Q: What does DFT (LDA) give for a (100)-oriented YNiCuSi₂ surface [#119] (film thickness 5.9 Å)?
A: The work function is 4.45 eV.

Task: estimate the HSE12 result for substitutional vanadium on the Hf site in Ba₂YHfO₆ [#225] (site fraction 1/4).
Answer: density of states within about 0.4 eV of the Fermi level 0.182 states/eV per atom, spin polarisation near the Fermi level -81.25 %, net spin moment of the cell 3 μB and largest spin moment on one atom 0.249 μB

Task: estimate the PBEsol+DMFT result for a neutral Liᵢ center in MgMnO₂ [#12] (supercell size: 32 atoms).
Answer: largest lasting moment of a d shell in the paramagnet 4.850 μB and largest instantaneous moment of a d shell 4.864 μB

Task: estimate the MACE-MPA-0 (machine-learned potential) result for a (110)-oriented TlAuI₆ surface [#12] (film thickness 12.9 Å).
Answer: surface energy 0.04 J/m2

Task: estimate the DFT-r2SCAN result for TaNbO₅ [#11].
Answer: lattice constant a 3.918 Å, lattice constant b 3.833 Å, lattice constant c 12.99 Å, density 6.027 g/cm³, mean distance to the nearest neighbour 1.880 Å and β of the conventional cell 90.07 °

Q: What does DFT-HSE06 give for a (110)-oriented BaPtPdAl₂ surface [#67] (film thickness 4.5 Å)?
A: The work function is 2.44 eV.

Q: What does r2SCAN+D3(BJ)-ATM give for a neutral W_Nb center in Nb₂WMoSe₈ [#187] (relative to the pure elements, supercell of 36 atoms) (remark: doubtful: it includes the strain energy of another functional's geometry)?
A: The formation energy is 1.06 eV.

Q: What does DFT-r2SCAN give for Ca₄Bi₂AsPO₁₂ [#8]?
A: The volume is 14.5 Å³/atom.

Task: estimate the r2SCAN+SOC result for a (100)-oriented TiRhPtAu surface [#119] (film thickness 7.9 Å).
Answer: density of states within about 0.2 eV of the Fermi level 0.666 states/eV per atom

Task: estimate the GW (G₀W₀@HSE06) result for ScZn₂SbO₆ [#146].
Answer: calculated widest gap near the Fermi level 5.277 eV and calculated gap between filled and empty levels 5.277 eV

Q: What does MS1 give for a neutral V_Ni center (site 2 of 2) in Ni₆InSb [#187] (supercell size: 24 atoms)?
A: The density of states within about 0.4 eV of the Fermi level is 0.909 states/eV per atom.

Q: What does DFT-r2SCAN give for a (110)-oriented CoAgCu₄ surface [#99] (film thickness 5.5 Å) (remark: doubtful)?
A: The spin polarisation near the Fermi level is -8.94 %.

Task: estimate the r2SCAN+SOC result for a neutral V_W center (next to 4 Ta and 4 W) in Ta₂Nb₂W₇Mo [#156] (supercell size: 36 atoms).
Answer: density of states within about 0.4 eV of the Fermi level 0.554 states/eV per atom

Q: What does DFT (LDA) give for a (100)-oriented CaAg₂GeSi surface [#107] (film thickness 4.3 Å)?
A: The density of states within about 0.2 eV of the Fermi level is 0.565 states/eV per atom.

Q: What does HSE06+D3(BJ) give for an atomically thin sheet of Hf₃Se₂ [#139] (1L) (remark: doubtful: the average over energy may be far from the value at the Fermi level itself, and can even change the other way)?
A: The density of states within about 0.2 eV of the Fermi level is 0.224 states/eV per atom.

Task: estimate the PET-OMat-S (machine-learned potential) result for MgAg₂TeSe₄ [#74].
Answer: lowest optical phonon at the zone centre (negative if imaginary) 33.06 cm⁻¹

Q: What does HSE03 give for Sn₂Si₃ [#8] (remark: doubtful: the average over energy may be far from the value at the Fermi level itself, and can even change the other way)?
A: The density of states within about 0.4 eV of the Fermi level is 0.042 states/eV per atom.

Task: estimate the DFT-PBEsol result for TbPd₂Ge₂ [#139].
Answer: net magnetic moment 1.18 μB/atom

Task: estimate the MACE-MPA-0 (machine-learned potential) result for a (110)-oriented RhInBi surface [#216] (film thickness 6.8 Å).
Answer: surface energy 0.59 J/m2

Task: estimate the DFT (LDA) result for an atomically thin sheet of MnSeTe [#156] (1L).
Answer: calculated band gap 0.00 eV

Q: What does DFT-r2SCAN give for a neutral V_Mg center (12-fold site) in Mg₆CuGa₂ [#189] (relative to the pure elements, supercell of 27 atoms)?
A: The formation energy is 1.06 eV.

Q: What does DFT-r2SCAN give for a neutral V_N center in famatinite-type InGa₃N₄ (relative to the pure elements, supercell of 32 atoms)?
A: The formation energy is 3.16 eV.

Q: What does PET-OMat-S (machine-learned potential) give for MnFe₂PtNi₂ [#99] (remark: not the ground state)?
A: The formation energy is -0.09 eV/atom.

Task: estimate the r2SCAN+rVV10 result for a neutral V_Si center (site 4 of 5) in HfCo₂NiSi₅ [#156] (relative to the pure elements, supercell of 36 atoms).
Answer: formation energy 2.83 eV

Task: estimate the DFT-PBEsol result for Zr₅Te₂S₂ [#12].
Answer: density of states within about 0.4 eV of the Fermi level 0.620 states/eV per atom and energy of mixing from Zr5Te4 and Zr5S4 in the I4/m structure -11.11 meV/atom

Q: What does DFT-r2SCAN give for a neutral S vacancy (site 3 of 4) in WSTe [Cm] (24-atom cell, from the pure elements) (remark: doubtful: it includes the strain energy of another functional's geometry)?
A: The formation energy is 3.30 eV.

Task: estimate the TM result for Ga₅P₂As₂Sb [#5].
Answer: hole mass (harmonic mean over directions) 0.174 m_e

Q: What does DFT-HSE06 give for a neutral Ga_Al center in Mg₃GaAlN₄ [#9] (supercell size: 36 atoms)?
A: The calculated widest gap near the Fermi level is 3.248 eV and the calculated gap between filled and empty levels is 3.248 eV.

Task: estimate the DFT-r2SCAN result for the (100) surface of CoNiGe [Pmc21] (9.4 Å film).
Answer: mean distance to the nearest neighbour 2.374 Å, distance between the film's outermost nuclei 8.077 Å and shortest distance between two atoms 2.337 Å

Q: What does r2SCAN+SOC give for a neutral H interstitial in HfTi2N3 [P-1] (24-atom cell)?
A: The density of states within about 0.4 eV of the Fermi level is 0.384 states/eV per atom.

Q: What does r2SCAN+SOC give for a (001)-oriented MgLa₂ surface [#63] (film thickness 5.7 Å) (remark: doubtful: it includes the strain energy of another functional's geometry)?
A: The surface energy is 0.76 J/m2.

Q: What does DFT-PBEsol give for Y₂Ni₃ [#64]?
A: The density of states within about 0.2 eV of the Fermi level is 0.725 states/eV per atom, the shear modulus (Hill average) is 29.69 GPa, the Young's modulus (Hill average) is 81.73 GPa, the Poisson's ratio (Hill average) is 0.376, the longitudinal speed of sound in a polycrystal is 4.635 km/s and the transverse speed of sound in a polycrystal is 2.063 km/s.